1. clean Cu(100), reaction MoCl5 → MoCl4* + Cl* (dissociative adsorption), 1.01 nm² cell: r²SCAN+rVV10 (remark: this method missed its lab check on barriers; the saddle may be that of another motion) activation barrier (from the adsorbed state) 0.25 eV, transition-state energy (relative to the separated reactants) -4.20 eV, reverse barrier 0.71 eV
2. amorphous SiO2 with 2.1 OSiMe3 and 2.1 OH per nm², C atom (in C6H10; bonded to 2 H and 2 C; one of 2 alike) of reacted 3-hexyne (turned into C7H13 (with CH3 from the slab, on Si)), coverage 0.69 per nm²: r²SCAN on r²SCAN+rVV10 geometries (remark: one small patch, and a learned potential made the glass; the surface is metastable, as it has a lower form; other products may be lower) Bader charge of C (ground state) 0.11 e, Bader charge of C (with the core hole, counting its charge) -1.07 e, adsorbate's gain of Bader electrons with the core hole (which overstates the charge transfer) 0.23
3. the first intermediate in the aqueous cleavage of the Si-O bond of SiF3-OSn(OH)3 (a cluster model of a silicate of Sn) by HF, 3 further explicit waters, etchant at 1 mol/L, associative path; at this point: adduct: ωB97M-V/SMD//B3LYP-D4 Si-O Wiberg bond order (bond to the leaving group) 0.77, intrinsic atomic orbital charge on the central Si 2.02 e, intrinsic atomic orbital charge on the leaving O -1.05 e
4. reaction Co(EtCp)2* → Co(cyclo[C(CHCH3)CHCHCHCH])(EtCp)* + H* on Si-terminated CoSi2(111) precovered with 4.7 I per nm², 1.49 nm² cell: rev-vdW-DF2 C-H distance in the transition state (breaking bond) 1.63 Å, magnitude of the transition state's imaginary frequency (rigid slab) 1086 cm-1, net Bader charge on the adsorbate in the transition state 0.17 e, zero-point correction to the forward barrier -0.20 eV
5. scission of the Si-N bond of Si(OH)3-NH2 (a Si3N4 model cluster) by OH⁻ in aqueous solution, 2 further explicit waters, etchant at 1 mol/L, associative path: ωB97M-V/SMD//B3LYP-D4 (remark: this method missed its lab check) electronic energy of the third intermediate relative to the separated reactants (adduct) -77.9 kJ/mol, electronic energy of the fourth transition state relative to the separated reactants (Si-N breaks) -71.0 kJ/mol, electronic energy of the product complex relative to the separated reactants -120.3 kJ/mol
6. clean Ir(111), O atom (bonded to N) of intact adsorbed Co(CO)3(NO), coverage 0.98 per nm²: r²SCAN on r²SCAN+rVV10 geometries (remark: at best metastable, as a reacted form is lower) Bader charge of O (ground state) -0.46 e
7. α-GaN, vacancy–Be defect pair (Vac_Ga–Be_Ga), charge -1, spin 3/2, about C1 symmetry, nucleus: Ga with 4 N at 1.93 to 1.96 Å, 4.75 Å from the atom with the most spin: DD-PBE0 on HSE06 geometries (remark: the isotropic part lacks core polarization) isotropic ⁶⁹Ga hyperfine coupling a -30.7 MHz, axial ⁶⁹Ga hyperfine coupling b (A∥ = a + 2b) 0.34 MHz
8. amorphous multicomponent oxide with In, Ga and Zn cations in a mole ratio of 2:1:3, Zn atom (bonded to 4 O; 3.33 Å from the defect) at an O vacancy holding two H (charge 0; as two H on metals; the missing O was bonded to 4 In; nearest metals In at 2.2 Å, In at 2.3 Å, In at 2.4 Å, In at 2.8 Å and Zn at 3.0 Å): LAK on r²SCAN geometries (remark: such values missed their lab check; a learned potential made the glass) quadrupole coupling C_Q of ⁶⁷Zn 19.5 MHz
9. the reaction Si2H6* → SiH3SiH2* + H* on Ru/Si-terminated CsCl-type RuSi(110) precovered with 7.2 Cl per nm², 0.97 nm² cell: RPBE//rev-vdW-DF2 (remark: the surface itself rearranges; the layer rearranges into a higher form than its reference, and a lower one may exist) activation barrier from the adsorbed reactant 1.06 eV, energy of the transition state less that on the clean surface, both relative to the gas 1.91 eV
10. amorphous multicomponent oxide with In, Ga and Zn cations in a mole ratio of 3:1:1, In atom (bonded to 6 O; 3.68 Å from the defect) at an O vacancy (charge 0; the missing O was bonded to 2 In and 2 Zn; nearest metals Zn at 1.4 Å, Zn at 1.5 Å, In at 2.4 Å, In at 2.6 Å and Zn at 3.6 Å): HSE06 on r²SCAN geometries (remark: such values missed their lab check, which had only other elements; a learned potential made the glass) quadrupole coupling C_Q of ¹¹⁵In 181 MHz
11. beta-Ga2O3 in C2/m, Zn–C defect pair (Zn_Ga–C_O), charge 0, at a 3-fold site of O and a 4-fold site of Ga, C1 symmetry, local vibrational mode: the only one, mainly a stretch of O-C: DFT (r2SCAN) (remark: may lie within the host's longitudinal optical band) share of the mode's kinetic energy (on the defect's C) 0.62, share of the mode's kinetic energy (on an O 1.48 Å from the defect's C) 0.28
12. W in Im-3m, ordered alloy with rhodium at a site fraction x = 1/16 on the tungsten sublattice, neutral W15Rh cell of symmetry Pm-3m: DFT (r2SCAN) mean lattice constant a (of the host's cell) 3.160 Å